Calculated properties

## Nb$_2$Hf$_3$C$_5$ (space group R$\bar{3}$m)
r²SCAN+D3(BJ)-ATM results
remark: doubtful: it includes the strain energy of another functional's geometry
E$_f$: -0.99 eV per atom

## LiMg14Zr (space group Amm2), neutral Mg vacancy (site 1 of 7), 32-atom cell, from the pure elements
rev-vdW-DF2 results
remark: doubtful: it includes the strain energy of another functional's geometry
formation energy E$_f$: 0.77 eV

## (110)-oriented FeNbSb half-Heusler surface, d$_{slab}$ = 10.4 Å
revTPSS results
remark: doubtful: it includes the strain energy of another functional's geometry
specific surface energy: 2.29 J m⁻²

## Pt$_3$Se$_4$S$_2$, isolated sheet
GGA-PBE results
electron affinity (EA): 4.41 eV